amorphous GaZnO_x (Ga/Zn = 1/1), O atom (neighbours Zn at 1.88 Å (which has 4 O), Zn at 1.88 Å (3 O), Zn at 1.88 Å (4 O); 3.33 Å from the defect) at an O vacancy (charge +1; the missing O was bonded to 1 Ga and 3 Zn; nearest metals Zn at 1.6 Å, Zn at 1.7 Å, Zn at 2.4 Å, Ga at 3.1 Å and Ga at 3.3 Å) / HSE06 on r²SCAN geometries (remark: a learned potential made the glass; this form is never the stable one in HSE06) / s-orbital spin population in the atom's PAW sphere 0.005 electrons / p contribution to the atom's net spin in its projector augmented-wave (PAW) sphere 0.043 electrons
amorphous In-Zn oxide (In:Zn = 1:2), In atom (neighbours O at 2.07, 2.12, 2.16, 2.27 and 2.30 Å; H at 2.06 Å; nearest metal Zn at 3.00 Å; 2.06 Å from the defect) at interstitial H (charge 0; as H on metal; nearest metals Zn at 1.7 Å, In at 2.1 Å, In at 2.5 Å, Zn at 2.9 Å and Zn at 3.0 Å) / HSE06 on r²SCAN geometries (remark: a learned potential made the glass; the structure isn't a minimum in HSE06; this form is never the stable one in HSE06) / s-orbital spin population in the atom's PAW sphere -0.007 electrons / p contribution to the atom's net spin in its projector augmented-wave (PAW) sphere -0.001 electrons / net spin of d character in the atom's projector augmented-wave sphere 0.012 electrons
amorphous In-Ga-Zn-O (In:Ga:Zn = 2:1:3), In atom (neighbours O at 2.09, 2.20, 2.24, 2.27 and 2.31 Å; nearest metal Zn at 2.96 Å; 1.83 Å from the defect) at an O vacancy holding one H (charge 0; as H on metal; the missing O was bonded to 2 In, 1 Ga and 1 Zn; nearest metals In at 1.7 Å, In at 1.8 Å, Ga at 2.5 Å, Zn at 2.6 Å and Zn at 3.2 Å) / HSE06 on r²SCAN geometries (remark: a learned potential made the glass; this form is never the stable one in HSE06) / s-orbital spin population in the atom's PAW sphere 0.056 electrons / p contribution to the atom's net spin in its projector augmented-wave (PAW) sphere 0.049 electrons / net spin of d character in the atom's projector augmented-wave sphere 0.017 electrons
amorphous InGaZnO4 of low density (4.75 g/cm³), In atom (neighbours O at 2.16, 2.20, 2.34, 2.44 and 2.47 Å; nearest metal Ga at 3.06 Å; 2.06 Å from the defect) with the most spin in its sphere at an O vacancy (charge +1; the missing O was bonded to 1 In and 3 Zn; nearest metals In at 2.1 Å, Zn at 2.1 Å, Zn at 2.4 Å, Zn at 3.0 Å and Zn at 3.1 Å) / HSE06 on r²SCAN geometries (remark: a learned potential made the glass; it may ionize in a larger cell; this form is never the stable one in HSE06) / s-orbital spin population in the atom's PAW sphere 0.190 electrons / p contribution to the atom's net spin in its projector augmented-wave (PAW) sphere 0.049 electrons / net spin of d character in the atom's projector augmented-wave sphere 0.005 electrons
amorphous In-Ga-Zn-O (In:Ga:Zn = 1:1:2), In atom (neighbours O at 2.04, 2.12, 2.20 and 2.27 Å; nearest metal Zn at 2.99 Å; 2.3 Å from the defect) with the most spin in its sphere at an O vacancy (charge +1; the missing O was bonded to 1 In and 2 Zn; nearest metals Zn at 2.0 Å, Zn at 2.3 Å, In at 2.3 Å, Ga at 3.3 Å and Ga at 3.5 Å) / r²SCAN (remark: a learned potential made the glass; it may ionize in a larger cell; this form is never the stable one in HSE06) / s-orbital spin population in the atom's PAW sphere 0.072 electrons / p contribution to the atom's net spin in its projector augmented-wave (PAW) sphere 0.033 electrons / net spin of d character in the atom's projector augmented-wave sphere 0.006 electrons
amorphous In-Zn oxide (In:Zn = 5:1), In atom (neighbours O at 2.08, 2.12, 2.19, 2.19, 2.22 and 2.29 Å; nearest metal In at 3.01 Å; 4.08 Å from the defect) at interstitial H (charge 0; as H on metal; nearest metals In at 2.0 Å, In at 2.1 Å, Zn at 3.1 Å, In at 3.2 Å and In at 3.5 Å) / r²SCAN (remark: a learned potential made the glass; the structure isn't a minimum in HSE06; this form is never the stable one in HSE06) / s-orbital spin population in the atom's PAW sphere -0.002 electrons / p contribution to the atom's net spin in its projector augmented-wave (PAW) sphere 0.001 electrons / net spin of d character in the atom's projector augmented-wave sphere 0.005 electrons
amorphous In-Ga-Zn oxide (In:Ga:Zn = 4:1:1), O atom (neighbours In at 2.10 Å (which has 4 O), In at 2.12 Å (4 O), In at 2.27 Å (6 O), In at 2.36 Å (6 O); 2.73 Å from the defect) at an O vacancy (charge +1; the missing O was bonded to 4 In; nearest metals In at 1.8 Å, In at 2.1 Å, In at 2.2 Å, In at 2.6 Å and In at 3.6 Å) / HSE06 on r²SCAN geometries (remark: a learned potential made the glass; this form is never the stable one in HSE06) / s-orbital spin population in the atom's PAW sphere 0.007 electrons / p contribution to the atom's net spin in its projector augmented-wave (PAW) sphere 0.064 electrons
amorphous In-Ga-Zn oxide (In:Ga:Zn = 3:1:1), O atom (neighbours Ga at 1.83 Å (which has 4 O), Zn at 2.05 Å (4 O), In at 2.15 Å (6 O); H at 2.27 Å; 2.27 Å from the defect) at interstitial H (charge 0; as H on metal; nearest metals In at 1.9 Å, Ga at 2.0 Å, Zn at 2.4 Å, In at 3.5 Å and Zn at 3.6 Å) / LAK on r²SCAN geometries (remark: a learned potential made the glass; the structure isn't a minimum in HSE06; this form is never the stable one in HSE06) / s-orbital spin population in the atom's PAW sphere 0.003 electrons / p contribution to the atom's net spin in its projector augmented-wave (PAW) sphere 0.069 electrons